{"compound": "V2FeNi5", "space_group": "Pbam", "method": "r2SCAN meta-GGA", "ħω_p [eV]": 2.59, "rms band velocity at the Fermi level [×10⁵ m/s]": 2.13, "bulk resistivity × electron mean free path [×10⁻¹⁶ Ω m²]": 20.4, "min. plasma freq. [eV]": 2.50, "largest intraband plasma frequency [eV]": 2.71, "ρλ along the most favorable axis [×10⁻¹⁶ Ω m²]": 17.8}
{"compound": "Zr5SnSb3", "space_group": "P63/mcm", "method": "r2SCAN meta-GGA", "N(EF) including spin-orbit coupling [per eV per atom]": 0.65}